Crystal; Space group; Theory; In-site bond length averaged over the 6 nearest neighbours [Å]
K3InH2F4; C2/m, No. 12; HSE06 hybrid DFT; 2.068
Rb2LaInTe4; P2/m, No. 10; r2SCAN meta-GGA; 3.087
Ba2LuInAu2Te6; C2/m, No. 12; DFT (PBEsol); 2.987
LaAu2InO4; C2/m; HSE06 hybrid DFT; 2.224